First-principles data

Compound, Symmetry, System, Theory, Remark, Result
monoclinic HfO2, P21/c, "N on O's site next to Sn on Hf's site, in its lowest form at each charge", DFT-HSE06, not checked against measurements, "relaxation volume for q = +1, EF at the VBM 2.4 Å3; relaxation volume in charge state +1 with the Fermi level at the conduction band minimum 2.4 Å3; change in formation energy per unit tensile biaxial strain in the (001) plane for charge state +1 with the Fermi level at the valence band maximum 20 meV/%; first derivative of the defect formation energy with respect to tensile strain, [100] uniaxial stress, q = +1, Fermi level pinned at the top of the valence band 11 meV/%"
wurtzite OZn, -, "vanadium at the Zn position, energetically preferred configuration in each charge state", DFT-r2SCAN, not checked against measurements, "relaxation volume for q = +3, EF at the VBM 14.8 Å3; relaxation volume in charge state +3 with the Fermi level at the conduction band minimum 19.8 Å3; change in formation energy per unit tensile biaxial strain in the (001) plane for charge state +3 with the Fermi level at the valence band maximum -184 meV/%; first derivative of the defect formation energy with respect to tensile strain, [100] uniaxial stress, q = +3, Fermi level pinned at the top of the valence band -48 meV/%"
c-In2O3, -, "N-Hf pair (N_{O}–Hf_{In}), energetically preferred configuration in each charge state", DD-r2SCAN, the pair may not be bound; not checked against measurements, "relaxation volume for q = +1, EF at the VBM 1.8 Å3; relaxation volume in charge state +1 with the Fermi level at the conduction band minimum 7.5 Å3"
3C-SiC, F-43m, "interstitial Zr, in the lowest form on its migration path", DFT-PBEsol, a rival form or path lies close; not checked against measurements, "relaxation volume for q = +2, EF at the VBM 18.6 Å3; relaxation volume in charge state +2 with the Fermi level at the conduction band minimum 17.3 Å3"
HfO4Zr, "Pc, no. 7", "Sr-La pair (Sr_{Hf}–La_{Zr}), ordered alloy, lowest-energy configuration for each charge state", DFT-HSE06, not checked against measurements, "relaxation volume for q = -1, EF at the VBM 28.6 Å3; relaxation volume in charge state -1 with the Fermi level at the conduction band minimum 26.9 Å3; change in formation energy per unit tensile biaxial strain in the (001) plane for charge state -1 with the Fermi level at the valence band maximum -473 meV/%; first derivative of the defect formation energy with respect to tensile strain, [100] uniaxial stress, q = -1, Fermi level pinned at the top of the valence band -76 meV/%"
wurtzite AlN, "P63mc, no. 186", "O-Ca pair (O_{N}–Ca_{Al}), energetically preferred configuration in each charge state", DFT-HSE06, not checked against measurements, "relaxation volume for q = +1, EF at the VBM 10.4 Å3; relaxation volume in charge state +1 with the Fermi level at the conduction band minimum 17.4 Å3; change in formation energy per unit tensile biaxial strain in the (001) plane for charge state +1 with the Fermi level at the valence band maximum -151 meV/%; strain sensitivity of the defect formation energy under [100] uniaxial tensile stress, signed minimum over orientations (q = +1, Fermi level at VBM) -66 meV/%; strain coefficient of the formation energy (tension positive) for uniaxial loading along [100] with free lateral relaxation, most positive over orientations, charge +1, Fermi level at EV -31 meV/%"
alpha-Al2O3, R-3c, "N on O's site next to Y on Al's site, in its lowest form at each charge", DFT-HSE06, not checked against measurements, "relaxation volume for q = +1, EF at the VBM 15.6 Å3; relaxation volume in charge state +1 with the Fermi level at the conduction band minimum 23.8 Å3; change in formation energy per unit tensile biaxial strain in the (001) plane for charge state +1 with the Fermi level at the valence band maximum -320 meV/%; strain sensitivity of the defect formation energy under [100] uniaxial tensile stress, signed minimum over orientations (q = +1, Fermi level at VBM) -182 meV/%; strain coefficient of the formation energy (tension positive) for uniaxial loading along [100] with free lateral relaxation, most positive over orientations, charge +1, Fermi level at EV -76 meV/%"
wurtzite GaN, -, "Fe-As pair (Fe_{Ga}–As_{N}), energetically preferred configuration in each charge state", DFT-r2SCAN, not checked against measurements, "relaxation volume in charge state 0 17.2 Å3; rate of change of formation energy with (001) in-plane biaxial tensile strain at charge 0 -345 meV/%; slope of defect formation energy vs. axial tensile strain, uniaxial stress in the [100] direction, q = 0 -116 meV/%"
zinc-blende GaP, -, "Be at the Ga position, energetically preferred configuration in each charge state", DFT-HSE06, not checked against measurements, "relaxation volume for q = -1, EF at the VBM -11.9 Å3; relaxation volume in charge state -1 with the Fermi level at the conduction band minimum -8.6 Å3; change in formation energy per unit tensile biaxial strain in the (001) plane for charge state -1 with the Fermi level at the valence band maximum 74 meV/%; first derivative of the defect formation energy with respect to tensile strain, [110] uniaxial stress, q = -1, Fermi level pinned at the top of the valence band 36 meV/%"
zinc-blende AsGa, -, "Zn-As pair (Zn_{Ga}–As_{Ga}), energetically preferred configuration in each charge state", DFT-r2SCAN, -, "relaxation volume for q = +1, EF at the VBM 3.9 Å3; relaxation volume in charge state +1 with the Fermi level at the conduction band minimum 21.7 Å3; lowest (most negative or least positive) strain derivative of the formation energy among defect orientations, (001) biaxial tension, charge state +1, Fermi level at the valence band maximum -21 meV/%; maximum dE_f/dε over defect orientations for biaxial tensile strain in the (001) plane, q = +1, EF at the VBM -20 meV/%; strain sensitivity of the defect formation energy under [110] uniaxial tensile stress, signed minimum over orientations (q = +1, Fermi level at VBM) -10 meV/%; strain coefficient of the formation energy (tension positive) for uniaxial loading along [110] with free lateral relaxation, most positive over orientations, charge +1, Fermi level at EV -9 meV/%"
Ni, "Fm-3m, no. 225", "one iodine atom captured by a single vacancy, ferromagnetic state, I–Ni coordination number 12", RPBE, "rough, from a coarse k-mesh", V_rel 10.7 Å3
AlSc, "Pm-3m, no. 221", "He interstitial, He at its preferred site, with 2 Sc in its coordination shell", DFT-r2SCAN, "rough, from a coarse k-mesh", V_rel 9.2 Å3